Simulation summary

formula	case	functional	total magnesium spin population [electrons]	total nitrogen spin population [electrons]	total oxygen spin population [electrons]
magnesium oxide MgO	complex formed by substitutional N on the O site and substitutional N on the O site, charge -1, spin 1/2, about D2h symmetry	DD-PBE0 on HSE06 geometries	0.04	0.91	0.05